Computed values

According to PBE+D3(BJ), ZrCl4 (space group P2/c) (-1.5% uniaxial strain along [010]) has a lowest optical phonon at the zone centre (negative if imaginary) of 41.84 cm⁻¹, a mean electronic relative permittivity of 3.402 and a long-wavelength refractive index (mean over directions) of 1.845.

According to DFT (PBE), Si2GeSn (space group P3m1) (+2% biaxial strain in the (0001) plane, other dimensions held) has a lowest optical phonon at the zone centre (negative if imaginary) of 59.65 cm⁻¹.

At the DFT (PBEsol) level, WMo3 (space group Cmmm) (-4.5% uniaxial strain along [010], other dimensions held) shows a lowest optical phonon at the zone centre (negative if imaginary) of 102.5 cm⁻¹.

According to SevenNet-0 (machine-learned potential), TaW3N4 (space group #25) has a lowest optical phonon at the zone centre (negative if imaginary) of -32.87 cm⁻¹.

According to r2SCAN meta-GGA, cubic antiperovskite Ba3NSb (space group Pm-3m) has a lowest optical phonon at the zone centre (negative if imaginary) of -156.1 cm⁻¹.

According to DFT-LDA, CuAu-ordered InGaSb2 (space group P-4m2) (-2% biaxial strain in the (001) plane) has a lowest optical phonon at the zone centre (negative if imaginary) of 39.37 cm⁻¹.

According to SevenNet-0 (machine-learned potential), WMo2N3 (space group #194) has a lowest optical phonon at the zone centre (negative if imaginary) of 52.96 cm⁻¹.

At the PET-OMat-S (machine-learned potential) level, MnFePd3Pt3 (space group #38) shows a lowest optical phonon at the zone centre (negative if imaginary) of 62.08 cm⁻¹.

At the DFT (PBEsol) level, InGa2P3 (space group #156) (+1.5% (0001) biaxial strain) shows a lowest optical phonon at the zone centre (negative if imaginary) of 55.17 cm⁻¹.

According to r2SCAN meta-GGA, rhombohedral BaTiO3 has a lowest optical phonon at the zone centre (negative if imaginary) of 170.3 cm⁻¹, a mean electronic relative permittivity of 5.253, a long-wavelength refractive index (mean over directions) of 2.292 and a birefringence (extraordinary less ordinary index) of -0.110. Experimentally, BaTiO3 (P4mm) has an electronic permittivity of 5.4. Experimentally, BaTiO3 (phase not stated) has a refractive index of 2.4 (single crystal, at 589 nm, described as isotropic). Experimentally, BaTiO3 (tetragonal, P4mm) has a size of the birefringence of 0.072 (single crystal, at 546.1 nm).

According to DFT-LDA, LiInSe2 (space group #156) has a lowest optical phonon at the zone centre (negative if imaginary) of 36.64 cm⁻¹.

At the DFT (PBEsol) level, half-Heusler TiPtSn (+3% (001) biaxial strain) shows a lowest optical phonon at the zone centre (negative if imaginary) of 172.1 cm⁻¹.

At the CHGNet 0.3.0 (machine-learned potential) level, InCu3O2 (space group #166) (+2.4% (0001) biaxial strain) shows a lowest optical phonon at the zone centre (negative if imaginary) of 63.17 cm⁻¹.

At the SevenNet-0 (machine-learned potential) level, KAgWCl6 (space group #216) shows a lowest optical phonon at the zone centre (negative if imaginary) of -84.35 cm⁻¹.

At the SevenNet-0+D3(BJ) (machine-learned potential) level, ordered Ga0.5Al0.5As (space group #156) shows a lowest optical phonon at the zone centre (negative if imaginary) of 73.17 cm⁻¹.

According to DFT (PBEsol), ordered Sn0.125Si0.375Ge0.5 (space group #121) ([001]–[110] shear strain: +2.4%) has a lowest optical phonon at the zone centre (negative if imaginary) of 75.33 cm⁻¹.

At the PET-OMAD-S (machine-learned potential) level, LiCuIn2Se4 (space group #82) shows a lowest optical phonon at the zone centre (negative if imaginary) of 56.85 cm⁻¹.

At the PET-OMat-S (machine-learned potential) level, MgCuBiBr (space group #123) shows a lowest optical phonon at the zone centre (negative if imaginary) of -62.94 cm⁻¹.

At the PET-OMat-S (machine-learned potential) level, Y2Ni2BiSb (space group #160) shows a lowest optical phonon at the zone centre (negative if imaginary) of 94.79 cm⁻¹.

At the DFT (PBE) level, CdZn2S3 (space group #44) (+0.5% (100) biaxial strain) shows a lowest optical phonon at the zone centre (negative if imaginary) of 63.04 cm⁻¹, a mean electronic relative permittivity of 6.063 and a long-wavelength refractive index (mean over directions) of 2.462.

At the PET-OMAD-S (machine-learned potential) level, TaWC2 (space group P4/mmm) shows a lowest optical phonon at the zone centre (negative if imaginary) of -96.12 cm⁻¹.

According to vdW-DF-C09, InBNSb (space group #156) has a lowest optical phonon at the zone centre (negative if imaginary) of 61.55 cm⁻¹.

At the PET-OMAD-S (machine-learned potential) level, In3AlPAs3 (space group Pm) shows a lowest optical phonon at the zone centre (negative if imaginary) of 47.94 cm⁻¹.

At the PET-OMat-S (machine-learned potential) level, La2RuAlO6 (space group #123) shows a lowest optical phonon at the zone centre (negative if imaginary) of -69.83 cm⁻¹.

At the PET-OMAD-S+D3(BJ) (machine-learned potential) level, TiAsCl (space group #156) (+0.5% (0001) biaxial strain) shows a lowest optical phonon at the zone centre (negative if imaginary) of 169.0 cm⁻¹.

At the PET-OMAD-S (machine-learned potential) level, Mg2HgSeTe2 (space group I-4m2) (on the lattice of Cd2HgSeTe2) shows a lowest optical phonon at the zone centre (negative if imaginary) of 22.83 cm⁻¹.

According to DFT (PBE), RhNiAl2 (space group #123) has a lowest optical phonon at the zone centre (negative if imaginary) of 118.7 cm⁻¹.

At the RPBE level, SnGe2O6 (space group #21) shows a lowest optical phonon at the zone centre (negative if imaginary) of -112.7 cm⁻¹.

According to r2SCAN meta-GGA, InCu7O4 (space group #12) has a lowest optical phonon at the zone centre (negative if imaginary) of 33.80 cm⁻¹.

According to PET-OMat-S (machine-learned potential), CoPdAgIn (space group #216) (at 4 GPa) has a lowest optical phonon at the zone centre (negative if imaginary) of 115.9 cm⁻¹.

According to DFT (PBEsol), VFeP (space group F-43m) has a lowest optical phonon at the zone centre (negative if imaginary) of 306.4 cm⁻¹.

According to r2SCAN meta-GGA, K4PI (space group #166) has a lowest optical phonon at the zone centre (negative if imaginary) of 42.99 cm⁻¹.